ruthenium(IV) oxide (RuO2) (space group P4_2/mnm), at a pressure of 9 GPa; WC (remark: without LO-TO splitting); highest zone-center phonon frequency: 769 cm-1; vs lab value: RuO2 (rutile, P42/mnm) at ambient pressure: highest zone-centre phonon = 716 cm⁻¹ (single crystal, B2g, highest of Raman-active modes only, Raman scattering)